DFT results

Within HSE06+D3(BJ), a neutral Se vacancy (site 2 of 3) in TaSn$_4$S$_7$Se$_3$ (space group P3m1) (45-atom cell, chemical potentials of the pure elements) (remark: doubtful: it includes the strain energy of another functional's geometry) is found to have a formation energy E$_f$ of 1.73 eV.
A neutral Zr vacancy in a sheet of ZrF4 (40-atom cell) was studied in HSEsol, where its VBM depth below vacuum equals 10.39 eV.